r2SCAN predicts that AgIn5Sc6 [Cmmm, no. 65] has a scandium 3d density of states at the Fermi energy per eV per scandium atom of 0.79, a silver 4d density of states at the Fermi energy per eV per silver atom of 0.071, an indium 5s density of states at the Fermi energy per eV per indium atom of 0.009 and an indium 5p density of states at the Fermi energy per eV per indium atom of 0.22.
r2SCAN gives Hf4Ir3Mo [I4/mmm, no. 139] a hafnium 5d density of states at the Fermi energy per eV per hafnium atom of 0.27, a molybdenum 4d density of states at the Fermi energy per eV per molybdenum atom of 0.20 and an iridium 5d density of states at the Fermi energy per eV per iridium atom of 0.30.
r2SCAN gives Nb5VSn2 [P-4m2] a niobium 4d density of states at the Fermi energy per eV per niobium atom of 1.11, a vanadium 3d density of states at the Fermi energy per eV per vanadium atom of 1.16, a tin 5s density of states at the Fermi energy per eV per tin atom of 0.022 and a tin 5p density of states at the Fermi energy per eV per tin atom of 0.20.
r2SCAN predicts that Ag4Au5Pt2 [C2/m, no. 12] has a platinum 5d density of states at the Fermi energy per eV per platinum atom of 0.66, a silver 4d density of states at the Fermi energy per eV per silver atom of 0.044 and a gold 5d density of states at the Fermi energy per eV per gold atom of 0.086.
r2SCAN predicts that MgZnGa5 [P4/mmm] has a zinc 3d density of states at the Fermi energy per eV per zinc atom of 0.017, a gallium 4s density of states at the Fermi energy per eV per gallium atom of 0.11 and a gallium 4p density of states at the Fermi energy per eV per gallium atom of 0.34.
r2SCAN gives AgCa2Ge [P4/mmm, no. 123] a calcium 3d density of states at the Fermi energy per eV per calcium atom of 0.25, a silver 4d density of states at the Fermi energy per eV per silver atom of 0.030, a germanium 4s density of states at the Fermi energy per eV per germanium atom of 0.027 and a germanium 4p density of states at the Fermi energy per eV per germanium atom of 0.61.
r2SCAN gives Cl2Cu4La5O4P4 [I4/mmm, no. 139] a lanthanum 5d density of states at the Fermi energy per eV per lanthanum atom of 0.080, a lanthanum 4f density of states at the Fermi energy per eV per lanthanum atom of 0.049, a copper 3d density of states at the Fermi energy per eV per copper atom of 0.23, a phosphorus 3p density of states at the Fermi energy per eV per phosphorus atom of 0.52, an oxygen 2p density of states at the Fermi energy per eV per oxygen atom of 0.024 and a chlorine 3p density of states at the Fermi energy per eV per chlorine atom of 0.002.
r2SCAN predicts that CuGaMnPt [F-43m, no. 216] has a manganese 3d density of states at the Fermi energy per eV per manganese atom of 0.37, a platinum 5d density of states at the Fermi energy per eV per platinum atom of 0.23, a copper 3d density of states at the Fermi energy per eV per copper atom of 0.094, a gallium 4s density of states at the Fermi energy per eV per gallium atom of 0.054 and a gallium 4p density of states at the Fermi energy per eV per gallium atom of 0.31.
r2SCAN gives Ge7Sr5 [P-62m, no. 189] a strontium 4d density of states at the Fermi energy per eV per strontium atom of 0.29, a germanium 4s density of states at the Fermi energy per eV per germanium atom of 0.049 and a germanium 4p density of states at the Fermi energy per eV per germanium atom of 0.27.
r2SCAN gives CoP2RuSc [I-4m2, no. 119] a scandium 3d density of states at the Fermi energy per eV per scandium atom of 0.53, a cobalt 3d density of states at the Fermi energy per eV per cobalt atom of 0.55, a ruthenium 4d density of states at the Fermi energy per eV per ruthenium atom of 0.47 and a phosphorus 3p density of states at the Fermi energy per eV per phosphorus atom of 0.14.
r2SCAN gives EuPtSi [P2_13, no. 198] a europium 5d density of states at the Fermi energy per eV per europium atom of 0.17, a europium 4f density of states at the Fermi energy per eV per europium atom of 1.05, a platinum 5d density of states at the Fermi energy per eV per platinum atom of 0.072 and a silicon 3p density of states at the Fermi energy per eV per silicon atom of 0.15.
r2SCAN predicts that NbWMo2 [P4/mmm] has a niobium 4d density of states at the Fermi energy per eV per niobium atom of 0.30, a tungsten 5d density of states at the Fermi energy per eV per tungsten atom of 0.25 and a molybdenum 4d density of states at the Fermi energy per eV per molybdenum atom of 0.47.
r2SCAN predicts that Cu4Sr3Zn4 [Immm, no. 71] has a strontium 4d density of states at the Fermi energy per eV per strontium atom of 0.67, a copper 3d density of states at the Fermi energy per eV per copper atom of 0.067 and a zinc 3d density of states at the Fermi energy per eV per zinc atom of 0.006.
r2SCAN gives CePd2Ga3 [P6/mmm] a cerium 5d density of states at the Fermi energy per eV per cerium atom of 0.55, a cerium 4f density of states at the Fermi energy per eV per cerium atom of 1.15, a palladium 4d density of states at the Fermi energy per eV per palladium atom of 0.19, a gallium 4s density of states at the Fermi energy per eV per gallium atom of 0.023 and a gallium 4p density of states at the Fermi energy per eV per gallium atom of 0.30.
r2SCAN gives Cu4Si3Sr2Zn [P-4m2, no. 115] a strontium 4d density of states at the Fermi energy per eV per strontium atom of 0.62, a copper 3d density of states at the Fermi energy per eV per copper atom of 0.12, a zinc 3d density of states at the Fermi energy per eV per zinc atom of 0.008 and a silicon 3p density of states at the Fermi energy per eV per silicon atom of 0.50.
r2SCAN predicts that BaCa2Mg3 [P4/mmm, no. 123] has a barium 5d density of states at the Fermi energy per eV per barium atom of 1.32 and a calcium 3d density of states at the Fermi energy per eV per calcium atom of 0.84.